First-principles data

Ba2YLuO5 in No. 1 by SCAN+rVV10 (remark: doubtful: it includes the strain energy of another functional's geometry) -> enthalpy of mixing ΔH_mix from the Ima2 end members Ba2Lu2O5 and Ba2Y2O5 0.127 meV per atom